Within DFT-PBEsol, a 3-atom tantalum cluster supported on β-Si3N4(10-10) bearing 4.5 NH2 and 4.5 NH per square nanometre (lowest form found, unreacted with the surface) (remark: the same calculation in r2SCAN+rVV10 missed its lab check; may include a change of the surface itself; rests on an intact structure that is metastable against reacting with the surface; the flat form isn't level) is found to have an energy to detach one atom as an isolated adatom of 5.40 eV.